a mean-field microkinetic model on r2SCAN+rVV10//rev-vdW-DF2 (worse than guessing on published processes) gives AB-type Ru-on-Ru(10-15) thermal ALD (A = Ru(acac)3, B = H2) (doses: 10 Pa for 2 s then 100 Pa for 10 s, with 5 s purges, acac: acetylacetonate) (remark: this model missed its lab check; every site acts as a step edge in the model; the precursor already loosens a ligand as it lands; the model has no sink for the precursor's carbon, so any that stays limits growth; no growth of Ru, with solid C favoured; that may be false, as this functional puts deposition too far uphill; not yet steady) a net Ru loading per cycle at T = 100 °C of 0.025 atoms/nm² and a net Ru loading per cycle at T = 200 °C of 0.12 atoms/nm².